Simulation summary

HfZrO4 (Pc), Si on Hf's site next to W on Hf's site, polar orthorhombic phase, Hf and Zr in alternate (001) planes, charge +2, C1 symmetry by HSE06 at r2SCAN's lattice -> Si–O separation averaged over 4 neighbours of the defect's silicon atom (96-site supercell, single-k-point sampling) 1.659 angstrom
bixbyite indium(III) oxide (Ia-3, no. 206), magnesium atom occupying an indium lattice site adjacent to a silicon atom occupying an indium lattice site, charge state 0, C1 symmetry by PBEsol at r2SCAN's lattice (remark: the structure may be metastable in r2SCAN; further local modes may be missing) -> average distance between the defect Si atom and 4 neighboring O atoms 1.712 angstrom, average distance between the defect Mg atom and 3 neighboring O atoms 2.108 angstrom